individual Ir atom on a free-standing graphene membrane with one C vacancy, its 3 undercoordinated neighbours replaced by N
functional: r2SCAN+rVV10
remark: this method missed its lab check
binding energy at the most stable site, relative to the free atom (positive = bound): 4.12 eV
ETS (through-sheet penetration, free atom = 0): -1.89 eV
E_f at the lowest-energy site (μ_Ir = bulk Ir): 3.46 eV
ΔETS for passing through the sheet (ref. bulk Ir): 5.69 eV
ΔE at the most stable site, relative to an adatom on the defect-free sheet: -2.93 eV
energy relative to an adatom on the pristine sheet at the transition state for passing through: -0.70 eV

copper (Cu) (Fm-3m), interstitial-substitutional C-P pair (P on the Cu site), 108-site cell, 1.75 Å separation, no common host neighbours, C with 4 Cu neighbours
functional: RPBE on rescaled r2SCAN geometries
remark: not checked against measurements
E_bind (> 0 attractive, < 0 repulsive): 0.334 eV

single Mg atom on freestanding 1T-HfS2 monolayer with two S vacancies at nearest sites on opposite faces
functional: RPBE on r2SCAN+rVV10 geometries
remark: the same calculation in r2SCAN+rVV10 missed its lab check
binding energy at the most stable site, relative to the free atom (positive = bound): 1.08 eV
ETS (through-sheet penetration, free atom = 0): 0.99 eV
ΔE at the most stable site, relative to an adatom on the defect-free sheet: -0.13 eV
energy relative to an adatom on the pristine sheet at the transition state for passing through: 1.94 eV

aluminum (Al) (Fm-3m), interstitial-interstitial B–N complex, 108-atom host supercell, solutes separated by 4.38 Å, no host atom adjacent to both, 6 aluminum atoms around B and 4 around N
functional: DFT-r2SCAN
remark: not checked against measurements
E_bind (> 0 attractive, < 0 repulsive): -0.036 eV

single Zr atom on S-deficient freestanding monolayer 1H-MoS2, one S atom removed from the top surface
functional: HSE06+rVV10 on r2SCAN+rVV10 geometries
remark: the same calculation in r2SCAN+rVV10 missed its lab check
binding energy at the most stable site, relative to the free atom (positive = bound): 7.24 eV
ETS (through-sheet penetration, free atom = 0): -1.70 eV
ΔE at the most stable site, relative to an adatom on the defect-free sheet: -4.11 eV
energy relative to an adatom on the pristine sheet at the transition state for passing through: 1.43 eV

one Ga atom on suspended single-layer 1H-NbS2 with two vertically aligned S vacancies, one per face
functional: r2SCAN+rVV10 on rev-vdW-DF2 geometries
remark: this method missed its lab check; noisy, as this method makes the sheet falsely magnetic
binding energy at the most stable site, relative to the free atom (positive = bound): 3.28 eV
ETS (through-sheet penetration, free atom = 0): -1.84 eV
ΔE at the most stable site, relative to an adatom on the defect-free sheet: -0.06 eV
energy relative to an adatom on the pristine sheet at the transition state for passing through: 1.38 eV

one Hf adatom on Stone-Wales-defective free-standing graphene
functional: rev-vdW-DF2 on r2SCAN+rVV10 geometries
remark: the same calculation in r2SCAN+rVV10 missed its lab check
binding energy at the most stable site, relative to the free atom (positive = bound): 3.69 eV
ETS (through-sheet penetration, free atom = 0): -0.11 eV
ΔE at the most stable site, relative to an adatom on the defect-free sheet: -2.07 eV
energy relative to an adatom on the pristine sheet at the transition state for passing through: 1.51 eV

one In atom on a perfect GaS monolayer without a substrate
functional: r2SCAN+rVV10
remark: this method missed its lab check
binding energy at the most stable site, relative to the free atom (positive = bound): 0.80 eV
ETS (through-sheet penetration, free atom = 0): 2.12 eV
E_f at the lowest-energy site (μ_In = bulk In): 1.85 eV
ΔETS for passing through the sheet (ref. bulk In): 4.76 eV

single-atom Bi on a free-standing graphene monolayer with a 4-atom vacancy (central C + 3 first neighbours)
functional: RPBE on r2SCAN+rVV10 geometries
remark: the same calculation in r2SCAN+rVV10 missed its lab check
binding energy at the most stable site, relative to the free atom (positive = bound): 0.70 eV
ETS (through-sheet penetration, free atom = 0): 2.25 eV
ΔE at the most stable site, relative to an adatom on the defect-free sheet: -0.81 eV
energy relative to an adatom on the pristine sheet at the transition state for passing through: 2.13 eV

V single atom on pristine 1H-phase MoSe2 monolayer, free-standing
functional: HSE06+rVV10 on r2SCAN+rVV10 geometries
remark: the same calculation in r2SCAN+rVV10 missed its lab check
binding energy at the most stable site, relative to the free atom (positive = bound): 1.98 eV

one Cs atom on suspended single-layer 1H-WS2 with two vertically aligned S vacancies, one per face
functional: r2SCAN+rVV10
remark: this method missed its lab check
binding energy at the most stable site, relative to the free atom (positive = bound): 2.93 eV
ETS (through-sheet penetration, free atom = 0): 7.59 eV
E_f at the lowest-energy site (μ_Cs = bulk Cs): -2.15 eV
ΔETS for passing through the sheet (ref. bulk Cs): 8.37 eV
ΔE at the most stable site, relative to an adatom on the defect-free sheet: -1.23 eV
energy relative to an adatom on the pristine sheet at the transition state for passing through: 9.29 eV

Pb/h-BN free-standing monolayer with a pentagon-heptagon grain boundary, tilt angle 21.8°, homoelemental B-B bonds (one Pb atom)
functional: rev-vdW-DF2 on r2SCAN+rVV10 geometries
remark: the same calculation in r2SCAN+rVV10 missed its lab check
binding energy at the most stable site, relative to the free atom (positive = bound): 0.67 eV
ETS (through-sheet penetration, free atom = 0): 6.26 eV
ΔE at the most stable site, relative to an adatom on the defect-free sheet: -0.18 eV
energy relative to an adatom on the pristine sheet at the transition state for passing through: 6.74 eV